Simulation summary

With PBEsol+DMFT, we obtain for the (10-10) surface of TaFeB (P-62m) (20.5 Å film) a largest persistent d-electron local moment in the paramagnet of 0.521 Bohr magnetons, a highest instantaneous on-site magnetic moment of the d electrons of 1.889 Bohr magnetons and a ratio of the quasiparticle effective mass to the band mass of 1.433.
With PBEsol+DMFT, we obtain for a (110) surface slab of RhCo (about 9 Å thick ({100} on the underlying cubic axes), with Al for the outermost Co) a largest persistent d-electron local moment in the paramagnet of 0.890 Bohr magnetons, a highest instantaneous on-site magnetic moment of the d electrons of 1.691 Bohr magnetons and a ratio of the quasiparticle effective mass to the band mass of 1.821.
With PBEsol+DMFT, we obtain for a neutral arsenic antisite on the manganese site (As_Mn) in RbMnAs (P4/nmm) (24-atom cell) a largest persistent d-electron local moment in the paramagnet of 3.481 Bohr magnetons and a highest instantaneous on-site magnetic moment of the d electrons of 3.654 Bohr magnetons.
Calculations on a substitutional copper impurity at the palladium site (Cu_Pd) in antiperovskite Co3PdN (1 in 8) with PBEsol+DMFT yield a largest persistent d-electron local moment in the paramagnet of 1.075 Bohr magnetons and a highest instantaneous on-site magnetic moment of the d electrons of 1.694 Bohr magnetons.
Calculations on ZrTiPd (I4mm) with PBEsol+DMFT yield a largest persistent d-electron local moment in the paramagnet of 0.169 Bohr magnetons, a highest instantaneous on-site magnetic moment of the d electrons of 1.651 Bohr magnetons and a ratio of the quasiparticle effective mass to the band mass of 1.111.
With PBEsol+DMFT, we obtain for the (100) surface of Ca2Ni2Zn (Immm) (4.1 Å film) a largest persistent d-electron local moment in the paramagnet of 0.074 Bohr magnetons, a highest instantaneous on-site magnetic moment of the d electrons of 0.858 Bohr magnetons and a ratio of the quasiparticle effective mass to the band mass of 1.179.
With PBEsol+DMFT, we obtain for a substitutional aluminum impurity at the iron site (Al_Fe) (next to 8 Fe) in Fe3Si (Fm-3m) (1 in 24) a largest persistent d-electron local moment in the paramagnet of 2.369 Bohr magnetons and a highest instantaneous on-site magnetic moment of the d electrons of 2.627 Bohr magnetons.
Calculations on the Co(0001) surface (P6/mmm) (8.0 Å film) with PBEsol+DMFT yield a largest persistent d-electron local moment in the paramagnet of 1.504 Bohr magnetons, a highest instantaneous on-site magnetic moment of the d electrons of 1.847 Bohr magnetons and a ratio of the quasiparticle effective mass to the band mass of 2.760.
With PBEsol+DMFT, we obtain for Sc2NiAl (P4/mmm) a largest persistent d-electron local moment in the paramagnet of 0.088 Bohr magnetons, a highest instantaneous on-site magnetic moment of the d electrons of 1.028 Bohr magnetons and a ratio of the quasiparticle effective mass to the band mass of 1.128.
Calculations on a substitutional magnesium impurity at the nickel site (Mg_Ni) (site 1 of 2) in SrNi4O8 (R-3m) (25% Mg) with PBEsol+DMFT yield a largest persistent d-electron local moment in the paramagnet of 0.000 Bohr magnetons and a highest instantaneous on-site magnetic moment of the d electrons of 1.186 Bohr magnetons.
With PBEsol+DMFT, we obtain for Na4NiTeO6 (P-1) a largest persistent d-electron local moment in the paramagnet of 1.886 Bohr magnetons and a highest instantaneous on-site magnetic moment of the d electrons of 1.918 Bohr magnetons.
Calculations on Zn substituting for Sn in RuSn2 (I4/mcm) (1 in 16) with PBEsol+DMFT yield a largest persistent d-electron local moment in the paramagnet of 0.118 Bohr magnetons and a highest instantaneous on-site magnetic moment of the d electrons of 1.446 Bohr magnetons.
With PBEsol+DMFT, we obtain for Fe substituting for Cu (site 2 of 2) in Cu3V2O8 (P21/c) (1 in 6) (remark: not the ground state) a largest persistent d-electron local moment in the paramagnet of 3.689 Bohr magnetons and a highest instantaneous on-site magnetic moment of the d electrons of 3.734 Bohr magnetons.
With PBEsol+DMFT, we obtain for a molybdenum substitutional (Mo_Sn) in gray tin (Sn) (1 in 32) a largest persistent d-electron local moment in the paramagnet of 2.399 Bohr magnetons and a highest instantaneous on-site magnetic moment of the d electrons of 2.834 Bohr magnetons.
With PBEsol+DMFT, we obtain for a substitutional cobalt impurity at the gallium site (Co_Ga) in zinc-blende GaN (1 in 16) a largest persistent d-electron local moment in the paramagnet of 3.599 Bohr magnetons and a highest instantaneous on-site magnetic moment of the d electrons of 3.649 Bohr magnetons.
Calculations on FeCoAl (P3m1) with PBEsol+DMFT yield a largest persistent d-electron local moment in the paramagnet of 2.419 Bohr magnetons and a highest instantaneous on-site magnetic moment of the d electrons of 2.675 Bohr magnetons.
Calculations on a substitutional chromium impurity at the aluminum site (Cr_Al) in B2 FeAl (1 in 16) with PBEsol+DMFT yield a largest persistent d-electron local moment in the paramagnet of 0.508 Bohr magnetons and a highest instantaneous on-site magnetic moment of the d electrons of 1.880 Bohr magnetons.
Calculations on the Sc3FeC4(010) surface (Immm) (8.6 Å film) with PBEsol+DMFT yield a largest persistent d-electron local moment in the paramagnet of 1.179 Bohr magnetons, a highest instantaneous on-site magnetic moment of the d electrons of 2.092 Bohr magnetons and a ratio of the quasiparticle effective mass to the band mass of 1.603.
With PBEsol+DMFT, we obtain for Co substituting for V in Zr3VN4 (R-3m) (1 in 4) a largest persistent d-electron local moment in the paramagnet of 1.927 Bohr magnetons and a highest instantaneous on-site magnetic moment of the d electrons of 2.409 Bohr magnetons.
With PBEsol+DMFT, we obtain for the NiCu8(001) surface (I4/mmm) (3.6 Å film) a largest persistent d-electron local moment in the paramagnet of 0.335 Bohr magnetons, a highest instantaneous on-site magnetic moment of the d electrons of 0.969 Bohr magnetons and a ratio of the quasiparticle effective mass to the band mass of 1.524.
With PBEsol+DMFT, we obtain for Zr3CoAl3Sn2 (P31m) a largest persistent d-electron local moment in the paramagnet of 0.416 Bohr magnetons and a highest instantaneous on-site magnetic moment of the d electrons of 1.421 Bohr magnetons.
Calculations on a substitutional copper impurity at the ruthenium site (Cu_Ru) (site 1 of 4) in Ru4Ir5Co3 (P3m1) (25% Cu) with PBEsol+DMFT yield a largest persistent d-electron local moment in the paramagnet of 0.660 Bohr magnetons and a highest instantaneous on-site magnetic moment of the d electrons of 1.633 Bohr magnetons.
With PBEsol+DMFT, we obtain for Ni2Se3 (R-3c) a largest persistent d-electron local moment in the paramagnet of 0.120 Bohr magnetons and a highest instantaneous on-site magnetic moment of the d electrons of 1.084 Bohr magnetons.
Calculations on MnAlSi (P4/nmm) with PBEsol+DMFT yield a largest persistent d-electron local moment in the paramagnet of 1.741 Bohr magnetons and a highest instantaneous on-site magnetic moment of the d electrons of 2.444 Bohr magnetons.